Simulation summary

r2SCAN meta-GGA run on YScSi [I4/mmm] finished: Wulff-averaged surface energy = 1.19 J/m2, ECS flatness = 1.2, elongation of the equilibrium morphology = 1, degree of sphericity of the equilibrium crystal habit = 0.92, energy of formation of a 5 nm nanocrystal = -0.514 eV atom⁻¹
r2SCAN+rVV10 run on BeZn15 [P-6m2, #187], face: (0 0 1) finished: Wulff-averaged surface energy = 0.85 J/m2, Wulff area ratio A_{hkl}/A_total for the dominant form = 41 %, ECS flatness = 1.51, elongation of the equilibrium morphology = 1, degree of sphericity of the equilibrium crystal habit = 0.87, energy of formation of a 5 nm nanocrystal = 0.134 eV atom⁻¹
r2SCAN meta-GGA run on V12O19 [P-1, #2] finished: Wulff-averaged surface energy = 1.01 J/m2, Wulff area ratio A_{hkl}/A_total for the dominant form = 40 %, ECS flatness = 1.63, elongation of the equilibrium morphology = 1.06, degree of sphericity of the equilibrium crystal habit = 0.86, energy of formation of a 5 nm nanocrystal = -2.502 eV atom⁻¹
r2SCAN+rVV10 run on Mg [Fd-3m, #227] finished: Wulff-averaged surface energy = 0.70 J/m2, ECS flatness = 1, elongation of the equilibrium morphology = 1, degree of sphericity of the equilibrium crystal habit = 0.95, energy of formation of a 5 nm nanocrystal = 0.207 eV atom⁻¹ [experiment: Mg (P63/mmc): mean surface energy 0.79 J/m²]
r2SCAN meta-GGA run on Hf2ZrAlC2 [P63/mmc, #194] finished: Wulff-averaged surface energy = 2.17 J/m2, Wulff area ratio A_{hkl}/A_total for the dominant form = 49 %, ECS flatness = 1, elongation of the equilibrium morphology = 1.08, degree of sphericity of the equilibrium crystal habit = 0.92, energy of formation of a 5 nm nanocrystal = -0.603 eV atom⁻¹
r2SCAN+rVV10 run on KLiSn2 [I41/acd, #142] (remark: with most of the surface rearranged) finished: Wulff-averaged surface energy = 0.31 J/m2, ECS flatness = 1.1, elongation of the equilibrium morphology = 1, energy of formation of a 5 nm nanocrystal = -0.203 eV atom⁻¹
r2SCAN meta-GGA run on CsRu2P2 [I4/mmm, #139], face: (0 0 1) finished: Wulff-averaged surface energy = 0.71 J/m2, Wulff area ratio A_{hkl}/A_total for the dominant form = 55 %, ECS flatness = 3.41, elongation of the equilibrium morphology = 1, degree of sphericity of the equilibrium crystal habit = 0.74, energy of formation of a 5 nm nanocrystal = -0.581 eV atom⁻¹
r2SCAN+rVV10 run on CsK2In2AlSe6 [C2, #5] finished: Wulff-averaged surface energy = 0.27 J/m2, Wulff area ratio A_{hkl}/A_total for the dominant form = 60 %, ECS flatness = 3.14
r2SCAN meta-GGA run on WMn4Pb4 [C2/m, #12] finished: Wulff-averaged surface energy = 0.38 J/m2, Wulff area ratio A_{hkl}/A_total for the dominant form = 39 %, ECS flatness = 1.05, elongation of the equilibrium morphology = 2.5, degree of sphericity of the equilibrium crystal habit = 0.79, energy of formation of a 5 nm nanocrystal = 0.345 eV atom⁻¹
r2SCAN meta-GGA run on Hf10Ge4Si8SbTe [Pmm2, #25] finished: Wulff-averaged surface energy = 0.65 J/m2, Wulff area ratio A_{hkl}/A_total for the dominant form = 71 %, ECS flatness = 4.74, elongation of the equilibrium morphology = 1, degree of sphericity of the equilibrium crystal habit = 0.63, energy of formation of a 5 nm nanocrystal = -0.563 eV atom⁻¹
r2SCAN+rVV10 run on alpha-quartz SiO2 [P3221, #154] (remark: with most of the surface rearranged) finished: Wulff-averaged surface energy = 1.41 J/m2, Wulff area ratio A_{hkl}/A_total for the dominant form = 88 %, ECS flatness = 1.14, elongation of the equilibrium morphology = 1, degree of sphericity of the equilibrium crystal habit = 0.83, energy of formation of a 5 nm nanocrystal = -2.899 eV atom⁻¹ [experiment: mean surface energy 0.78 J/m² (quartz, powder)]
DFT (PBEsol) run on C40 TiSi2 [P6222, #180] finished: Wulff-averaged surface energy = 1.93 J/m2, Wulff area ratio A_{hkl}/A_total for the dominant form = 56 %, ECS flatness = 1, elongation of the equilibrium morphology = 1.07, degree of sphericity of the equilibrium crystal habit = 0.96, energy of formation of a 5 nm nanocrystal = -0.443 eV atom⁻¹
r2SCAN+rVV10 run on AcSBr [R-3m, #166] finished: Wulff-averaged surface energy = 0.32 J/m2, Wulff area ratio A_{hkl}/A_total for the dominant form = 51 %, ECS flatness = 2.26, elongation of the equilibrium morphology = 1, energy of formation of a 5 nm nanocrystal = -2.375 eV atom⁻¹
r2SCAN meta-GGA run on La9O9(O3)(O2)4 [Cm, #8] finished: Wulff-averaged surface energy = 0.39 J/m2, Wulff area ratio A_{hkl}/A_total for the dominant form = 68 %, ECS flatness = 3.53, elongation of the equilibrium morphology = 1.32, degree of sphericity of the equilibrium crystal habit = 0.64, energy of formation of a 5 nm nanocrystal = -2.809 eV atom⁻¹
r2SCAN+rVV10 run on Th11O12Te10 [I4/mmm, #139], face: (1 1 12) finished: Wulff-averaged surface energy = 0.54 J/m2, Wulff area ratio A_{hkl}/A_total for the dominant form = 66 %, ECS flatness = 4.02, elongation of the equilibrium morphology = 1, degree of sphericity of the equilibrium crystal habit = 0.68, energy of formation of a 5 nm nanocrystal = -2.920 eV atom⁻¹
r2SCAN+rVV10 run on Ta2O5 [Cmmm] finished: Wulff-averaged surface energy = 0.98 J/m2, Wulff area ratio A_{hkl}/A_total for the dominant form = 38 %, ECS flatness = 1.22, elongation of the equilibrium morphology = 1.08, degree of sphericity of the equilibrium crystal habit = 0.90, energy of formation of a 5 nm nanocrystal = -2.931 eV atom⁻¹